Al5As3Se3 (Pmm2) / rMS-RPBEl / heat of formation -0.66 eV per atom